First-principles data

Q: What does r2SCAN+rVV10 give for N2H4 adsorbed on α-cristobalite SiO2(101) with 2.4 OSiMe3 and 2.4 OH per nm² (coverage 0.61 per nm², intact) (remark: one of several forms of this termination)?
A: The shortest O-H···N hydrogen bond length, from surface H to acceptor N is 1.64 Å, the largest Δr(N–N) upon adsorption is 0.007 Å and the largest change in nitrogen-hydrogen bond length on adsorption is 0.004 Å.

Task: estimate the harmonic transition-state theory on rev-vdW-DF2 result for the reaction CH3NH* → CH3* + NH* on Ru(10-11) (remark: this method missed its lab check on barriers).
Answer: decadic logarithm of the forward rate coefficient in s⁻¹ at 200 °C 1.2, decadic logarithm of the forward rate coefficient in s⁻¹ at 300 °C 3.4, decadic logarithm of the forward rate coefficient in s⁻¹ at 400 °C 4.9 and log10 of the reverse rate constant in s⁻¹ at 300 °C, per site at unit coverages -6.7

Q: What does scalar-relativistic PBE0 give for the Ne + Ir system (two neutral atoms in free space) (pair energy minus the sum of the isolated-atom energies, lowest state found) (remark: not checked against measurements; lacks spin-orbit coupling, which matters here)?
A: The interatomic potential at 2.6 Å is 0.145 eV and the interatomic potential at 2.8 Å is 0.068 eV.

Q: What does r2SCAN-D4//ωB97M-V give for the gas-phase reaction BMe2(iBu) → BHMe2 + Me2C=CH2 (remark: the same calculation in ωB97M-V missed its lab check; the saddle lies below the separated products)?
A: The one-step activation enthalpy at 298 K is 108.2 kJ/mol.

Q: What does HISS give for a Si dangling bond back-bonded to three N atoms near the interface of Si3N4 on the polar faces of Al0.25Ga0.75N (5.1 Å into the amorphous Si3N4 from interface 2, the N face, (000-1), of Al0.25Ga0.75N against Si3N4, total charge +1, reaction: Si-H + H on an anion → bare Si + H2) (remark: one path at one site in one model; the H2 is bound to the site; not checked against measurements)?
A: The reverse barrier is 0.66 eV.

Task: estimate the scalar-relativistic r2SCAN result for an isolated pair of neutral Zn and Te atoms (lowest electronic state found, head-on collision, by centre-of-mass energy) (remark: not checked against measurements).
Answer: minimum approach distance at an energy of 1 eV 1.919 Å, minimum approach distance at an energy of 3 eV 1.804 Å, minimum approach distance at an energy of 10 eV 1.601 Å, minimum approach distance at an energy of 30 eV 1.370 Å, minimum approach distance at an energy of 100 eV 1.105 Å and minimum approach distance at an energy of 300 eV 0.881 Å

Q: What does r2SCAN+rVV10 give for an N atom (bonded to 2 H and C, and to Rh of the surface) of intact adsorbed aniline on adsorbate-free Rh (111) facet (1.01 nm⁻² coverage)?
A: The bond distance R(N–H) is 1.02 Å, the bond distance R(N–C) is 1.44 Å, the d(N–Rh_surf) is 2.17 Å and the z − z(top heavy atom of the adsorbate-free surface) is 2.2 Å.

Q: What does r2SCAN+rVV10 give for the reaction Si-N + HBr → Si-Br + H-N of one molecule with one Si-N bond in hydrogenated amorphous silicon nitride (SiN:H) with 20% H (modelled as Si44N62H26) (at one 1.74 Å bond picked as typical, with the attacked Si bonded to 4 N, and the leaving N to 3 Si at angles of 116° and 126° to the bond, in the product) (remark: the glass is a bond-switching model; the molecule splits at another bond first)?
A: The separation between the Si under attack and the departing N is 2.90 Å, the Si–Br_mol distance at the attacked Si is 2.29 Å, the distance of the transferred hydrogen atom from the molecule's bromine atom is 4.76 Å and the distance of the transferred hydrogen atom from the leaving nitrogen atom is 1.02 Å.

Task: estimate the PBE0-D3(BJ)/SMD//B3LYP-D4 with no outer waters result for the formation of [Zn(HO2)2(H2O)3] and 2 H2O from [Zn(HO2)(H2O)5]⁺ and HO2⁻ in aqueous solution (ligand, in any protonation state: peroxide) (remark: the same calculation in ωB97M-V/SMD missed its lab check; the method's mean absolute error on like measurements is 8.8 log units).
Answer: log K for binding at 25 °C 10.5

Q: What does HSE06//r2SCAN+rVV10 give for aminated monoclinic HfO2(001) (3.8 bridging NH2/nm², 3.8 bridging OH/nm²) after adsorption of 1.9 HF/nm² (1.05 nm² supercell) (remark: a rebuilt layer, which a real surface needn't reach; the starting surface has a lower form)?
A: The highest occupied energy level of the slab with respect to vacuum is -5.90 eV and the LUMO level of the slab relative to vacuum is -0.69 eV.

Task: estimate the HSE06 result for a Tc dopant on a Ga site in beta-Ga2O3 (space group C2/m) (Ga site, CN = 6 (O), d_avg = 2.00 Å, M = 2 μB (q = +2), 3 μB (q = +1)) (remark: the host also self-traps holes; such energies were too low in their lab check).
Answer: vertical photoionization energy for hole emission from charge state +2 1.87 eV

Q: What does transition-state theory on ωB97M(2)//ωB97M-V with Lindemann falloff give for the gas-phase reaction Co(tmeda)Cl2 → Co(CH3N(CH2)CH2CH2N(CH3)CH3)Cl + HCl (tmeda: tetramethylethylenediamine) (remark: the same calculation in ωB97M-V missed its lab check on main-group rates; the saddle lies below the separated products; a ground state's spin is unsure; a bond opens before this saddle, over an unknown barrier)?
A: The log10(k_max / s⁻¹) at 300 °C in 100 Pa N2, with k_max an upper bound on the rate constant is -8.3.

Q: What does r2SCAN-D4/SMD//B3LYP-D4 give for the H3O⁺-assisted cleavage of the Si–N bond of Si(OH)3-NHSiF3 (a Si3N4 model cluster) by HF in water (3 additional explicit water molecules, 1 M preassociated etchant, associative pathway) (remark: this method missed its lab check)?
A: The ΔGRC relative to isolated reactants (T = 25 °C) is 22.8 kJ/mol, the Gibbs free energy of the first transition state (Si-F bond formation and H transfer) relative to the separated reactants at 25 °C is 50.0 kJ/mol, the ΔG for forming the first intermediate, an adduct, from the separate reactants at 25 °C is 28.0 kJ/mol, the free energy of intermediate 2 (an adduct) with respect to the isolated reactants at 25 °C is 6.2 kJ/mol, the G(TS3, H transfer) − G(isolated reactants) at 25 °C is 33.2 kJ/mol and the Int3 adduct free energy vs. free reactants (25 °C) is 14.1 kJ/mol.

Task: estimate the r2SCAN+rVV10 result for a 5-layer stack of MoS2 in AbA BcB AbA BaB CbC stacking (stacking notation starts at the bottom, capitals mark anions) (remark: not checked against measurements).
Answer: electrostatic potential offset of layer 5 relative to layer 4 (averaged over each layer's atoms, layers labelled from the bottom) 47.3 mV and areal density of electrons transferred upward from layer 4 to layer 5 -1.69 ×10¹² cm⁻²

Task: estimate the r2SCAN result for vacancy-mediated Mo self-diffusion in Mo2C (space group Pbcn) (self-diffusion, axes a < c < b, rich limits set by the pure elements or spontaneous vacancies, ignoring other compounds) (remark: this method missed its lab check; diffusion in real samples may be far faster).
Answer: Mo-rich activation energy for diffusion via equilibrium vacancies 4.98 eV and C-rich activation energy for diffusion via equilibrium vacancies 4.73 eV

Q: What does PBEsol give for Cu on Rh's site in RhSi (space group Pnma) (remark: not checked against measurements)?
A: The defect formation energy relative to the lowest-energy Cu site at the Rh-rich limit where a native defect becomes spontaneous is 2.49 eV, the defect formation energy relative to the lowest-energy Cu site at the Si-rich limit where a native defect becomes spontaneous is 0.00 eV and the defect formation energy relative to the lowest-energy Cu site, with chemical potentials halfway between their extremes is 0.00 eV.

Task: estimate the r2SCAN on r2SCAN+rVV10 geometries result for a C atom (in CH4AlO; bonded to 3 H and Al) of the adsorbed product of the step O-AlMe2* + H2O → O-AlMe(OH)* + CH4 (earlier: AlMe3 monomer binds at O-H and loses Me as CH4) on amorphous InGaZnO4 surface at a coverage of 6.9 OH per nm² (0.86 nm⁻² coverage) (remark: one small patch, and a learned potential made the glass; the surface is metastable, as it has a lower form; the product may have lower forms).
Answer: ground-state Bader charge of C -0.74 e, final-state Bader charge of C, including the core-hole charge -1.36 e and change in adsorbate Bader electron population from the ground state to the core-hole state (overestimates electron transfer) 0.11

Task: estimate the PBE0-D3(BJ)//ωB97X-D3(BJ) result for the gas-phase dissociative electron attachment e⁻ + Ru(Me-amd)(CO) → Ru(Me-amd)⁻ + CO (Me-amd: N,N'-dimethylacetamidinato) (remark: not checked against measurements).
Answer: Eth (thermochemical, 0 K) 2.23 eV

Task: estimate the ωB97X-D3(BJ) result for gaseous SnCl(OMe)⁻ (doublet, anion of: chloro(methoxo)tin).
Answer: energy of zero-point vibrations 1.129 eV, minimum harmonic frequency ω_min 81 cm⁻¹ and largest harmonic wavenumber 3020 cm⁻¹

Q: What does r2SCAN+rVV10 give for a near-interface As dangling bond backed by Al, Ga and In (one each) in an Al2O3 on As-terminated In0.5Ga0.5As(001) stack (1.0 Å into the In0.5Ga0.5As from interface 2, the lower As-terminated (001) face of In0.5Ga0.5As against Al2O3, total charge 0, reaction: As-H + H2O → As-OH + H2) (remark: one path at one site in one model; an end point may not be fully relaxed; the end is hardly a minimum; the path dips below its start; not checked against measurements)?
A: The reaction energy is 1.10 eV.

Task: estimate the PBEsol result for ZrGa2-type Al2Ti (relaxed using the r2SCAN functional, a the shortest axis and b the longest).
Answer: ballistic conductance per unit area across the (001) plane 0.332 ×10¹⁵ S/m², ballistic conductance per unit area across the (100) plane 0.476 ×10¹⁵ S/m², ballistic conductance per unit area across the (010) plane 0.395 ×10¹⁵ S/m², ballistic conductance per unit area across the (110) plane 0.462 ×10¹⁵ S/m², ballistic conductance per unit area across the (101) plane 0.428 ×10¹⁵ S/m² and ballistic conductance per unit area across the (011) plane 0.338 ×10¹⁵ S/m²

Q: What does PBE0-D3(BJ)/SMD//B3LYP-D4 with no outer waters give for the aqueous conversion of [Ti(H2NSO3)(OH)3(H2O)2] (distorted octahedral, singlet, ligand bound by 1 amide N) to [Ti(H2NSO3)(OH)3(H2O)2] (octahedral, singlet, ligand bound by 1 sulfuryl O) (ligand, in any protonation state: sulfamate) (remark: not checked against measurements)?
A: The ΔG° at 25 °C is -8.2 kJ/mol.

Task: estimate the r2SCAN+rVV10 result for a Si dangling bond (backed by one Ge, one O and one Si) near the interface of HfO2/SiO2 on Si0.75Ge0.25(001) strained to Si (0.6 Å into the Si0.75Ge0.25 from interface 1, the upper (001) face of Si0.75Ge0.25 against SiO2, total charge 0, reaction: Si-H + HCl → Si-Cl + H2) (remark: one path at one site in one model; an end point may not be fully relaxed; not checked against measurements).
Answer: forward reaction barrier 2.61 eV, reverse barrier 2.17 eV and reaction energy 0.44 eV

Q: What does RPBE//rev-vdW-DF2 give for the reaction Co(acac)2* → Co(acac)* + acac* on Al/Co-terminated CoAl(110) precovered with 5.0 CH3 per nm² (1.6 nm² cell, acac: acetylacetonate) (remark: may include the slab's own magnetism; the layer rearranges into a higher form than its reference, and a lower one may exist; the clean surface's value is doubtful; getting through the layer probably has a higher barrier; only an estimate, as no saddle converged; it binds differently on the clean surface)?
A: The transition-state destabilization relative to the clean surface, both energies referenced to the gas (positive = less stable) is 1.16 eV.

Task: estimate the HISS + transition-state theory with r2SCAN prefactors result for interstitial H in amorphous In-Ga oxide (In:Ga = 2:1) (180-atom sample no. 4) (remark: a learned potential made the glass; the activation energy is too high, to judge by measurements).
Answer: log D (base 10, D in cm²/s) for the +1 charge state at 100 °C -18.0, log D (base 10, D in cm²/s) for the +1 charge state at 200 °C -14.5, log D (base 10, D in cm²/s) for the +1 charge state at 300 °C -12.3 and log D (base 10, D in cm²/s) for the +1 charge state at 400 °C -10.7

Task: estimate the PBE0-D3(BJ)//ωB97X-D3(BJ) result for the gas-phase dissociation Ga(EtCp)Me2 → GaMe2 + EtCp (remark: not checked against measurements).
Answer: dissociation energy at 0 K 2.85 eV

Q: What does B2GP-PLYP-D3(BJ)//ωB97X-D3(BJ) give for the gas-phase dissociative ionization e⁻ + MoCpMe(CO) → MoCp(CO)⁺ + CH3 + 2 e⁻ (remark: not checked against measurements; a ground state's spin is unsure)?
A: The Eth (thermochemical, 0 K) is 8.79 eV.

Task: estimate the r2SCAN with HSE06 band edges result for a Ti dopant on a Hf site in HfZrO4 (space group P21) (ordered alloy) (remark: less sure for a partly filled d or f shell; the host's gap may be too narrow; this method missed its lab check).
Answer: trap level Et − Ev (0/−) 3.99 eV, trap depth Ec − Et (0/−) 1.72 eV, trap level Et − Ev (−/2−) 4.89 eV and trap depth Ec − Et (−/2−) 0.82 eV

Q: What does LDA give for Zn and Zr co-doped wurtzite GaN (8.33% and 8.33% of cation sites, respectively) ((0001) film, -2% biaxial strain, one Ga40Zn4Zr4N48 SQS) (remark: not checked against measurements)?
A: The thickness-extensional coupling factor squared, k_t² is 1.9 %.

Task: estimate the PBE0-D3(BJ)//ωB97X-D3(BJ) result for the gas-phase dissociative ionization e⁻ + C2F5CN → CF3CFCN + F⁺ + 2 e⁻ (parent molecule: pentafluoropropionitrile).
Answer: Eth (thermochemical, 0 K) 21.73 eV

Task: estimate the rev-vdW-DF2 result for CH3CCHC adsorbed on NiSi(111) exposing both Ni and Si atoms.
Answer: q_ads (Bader) -2.15 e, ΔWF on adsorption, 1.16 nm² per adsorbate -0.33 eV and highest harmonic vibrational frequency of the adsorbate 2998 cm⁻¹

Task: estimate the CCSD(T)//ωB97X-D3(BJ) result for the gas-phase dissociative electron attachment e⁻ + ZnMe(nPr) → ZnMe⁻ + nPr (remark: not checked against measurements).
Answer: Eth (thermochemical, 0 K) 2.21 eV